Calculated properties

## orthorhombic CsO4PPb (Pnma, #62)
r²SCAN results
second-order elastic constant C44: 14.2 GPa
second-order elastic constant C55: 15.8 GPa
second-order elastic constant C66: 13.4 GPa

## monoclinic C2MnS4Ta4 (P2/m, #10)
r²SCAN results
second-order elastic constant C44: 58.2 GPa
second-order elastic constant C55: 63.6 GPa
second-order elastic constant C66: 98.9 GPa
second-order elastic constant C15: 4.1 GPa
second-order elastic constant C25: -6.1 GPa
second-order elastic constant C35: -6.0 GPa

## triclinic Mg2O7Ta2 (P-1, #2)
r²SCAN results
second-order elastic constant C45: -22.0 GPa
second-order elastic constant C46: 13.8 GPa
second-order elastic constant C56: -7.7 GPa

## triclinic CoSn2Tb (P-1, #2)
r²SCAN results
second-order elastic constant C24: -2.0 GPa
second-order elastic constant C25: 0.9 GPa
second-order elastic constant C26: 2.8 GPa
second-order elastic constant C34: -10.8 GPa
second-order elastic constant C35: 0.0 GPa
second-order elastic constant C36: 1.4 GPa